Simulation summary

We ran r2SCAN+D3(BJ) on a neutral O vacancy in NbOCl2Br in C2 (30-atom cell) and found that its net spin moment of the cell is 2 μB and its largest spin moment on one atom is 0.737 μB.

When a (110)-oriented surface of ScTa4Fe5 in P4/mmm, no. 123 (8.6 Å film) is calculated with r2SCAN (remark: doubtful), the work function is 4.54 eV.

When a (010)-oriented surface of Y5TeSe5 in C2/m, no. 12 (8.6 Å film) is calculated with LDA, the work function is 3.35 eV.

When Br_Se in Pt5S8Se2 in P-3m1, no. 164 (1 in 6) is calculated with r2SCAN+D3(BJ), the substitution energy is 0.58 eV.

We ran mBEEF on V_As[0] (site 2 of 4) in Ga6Al2As7Sb in Pmm2, no. 25 (32-atom cell) (remark: doubtful: the moment doesn't fit the electron count, so bands are partly filled on this k-mesh) and found that its net spin moment of the cell is 0.778 μB and its largest spin moment on one atom is 0.111 μB.

When the (110) surface of Sc3Te4 in C2/m (3.9 Å film) is calculated with HSE06 (remark: doubtful: it includes the strain energy of another functional's geometry), the surface energy is 0.48 J/m².

When Lu substituting for Sr in Sr2ScBiO6 in R-3 (1 in 8) is calculated with r2SCAN, the theoretical widest gap near the Fermi level is 1.957 eV and the theoretical gap between filled and empty levels is 0.000 eV.

When WMo2VTe8 in P3m1, no. 156 is calculated with PBEsol (remark: doubtful: the moment doesn't fit the electron count, so bands are partly filled on this k-mesh), the largest spin moment on one atom is 1.222 μB.

When Hf_Ta in YTaGe in I4/mmm, no. 139 (1 in 10) is calculated with MACE-MPA-0 (machine-learned potential), the substitution energy is -0.35 eV.

We ran HISS on Rh2Ga2Ge in P-3m1, no. 164 and found that its density of states within about 0.4 eV of the Fermi level is 0.358 states/eV per atom.

When Hf6N5 in C2/m is calculated with r2SCAN-L, the density of states within about 0.4 eV of the Fermi level is 0.352 states/eV per atom.

When a neutral Zr vacancy (site 1 of 4) in Zr2B in R3m (24-atom cell, Zr-rich) is calculated with PET-MAD-S 1.6 (machine-learned potential), the defect formation energy is 3.94 eV.

When a (001)-oriented surface of VCu2 in I4/mmm, no. 139 (11.3 Å film) is calculated with r2SCAN, the surface energy is 1.87 J/m².

When MnCo4Ga3 in R-3m, no. 166 is calculated with OFR2, the density of states within about 0.4 eV of the Fermi level is 0.592 states/eV per atom and the largest spin moment on one atom is 3.034 μB.

We ran optB86b-vdW on Na_Li[0] in NaLi2Sb in Fm-3m, no. 225 (32-atom cell) and found that its theoretical widest gap near the Fermi level is 0.766 eV and its theoretical gap between filled and empty levels is 0.766 eV.

When a (100)-oriented surface of Ta8Sn in I4/mmm, no. 139 (19.6 Å film) is calculated with PET-MAD-S 1.6 (machine-learned potential), the surface energy is 3.16 J/m².

We ran PBEsol on BaPdZnSb2 in P4/nmm, no. 129 (remark: without LO-TO splitting) and found that its top optical phonon is 172 cm⁻¹.

When a 2D sheet of AlGeTe3 in P-31m, no. 162 (2 layers) is calculated with PBEsol+D3(BJ), the electron affinity is 3.97 eV.

When V_O[0] (next to 1 Cu, 2 Ga and 1 Sn) in CuSn2GaO4 in C2/m, no. 12 (32-atom cell, from the pure elements) is calculated with MACE-MPA-0+D3(BJ) (machine-learned potential), the defect formation energy is 4.34 eV.

We ran MN12-SX on Mg3Cd2ZnSe6 in P3m1 and found that its theoretical widest gap near the Fermi level is 2.133 eV and its theoretical gap between filled and empty levels is 2.133 eV.

We ran TM on BaSr5S3I6 in Cm (remark: doubtful: it includes the strain energy of another functional's geometry) and found that its energy of mixing from Sr2SI2 and Ba2SI2 in the R-3m structure is 3.428 meV/atom.

We ran r2SCAN on S_O (site 5 of 5) in orthorhombic lead zirconate (1 in 24) (remark: doubtful: the cell isn't fully relaxed) and found that its substitution energy is 2.99 eV.

We ran vdW-DF-C09 on the (110) surface of RuO2 in C2/m (9.0 Å film) and found that its density of states within about 0.2 eV of the Fermi level is 0.528 states/eV per atom.

We ran HSE06 on Mo_Nb in WC-type niobium nitride (12.5% Mo) and found that its density of states within about 0.4 eV of the Fermi level is 0.123 states/eV per atom.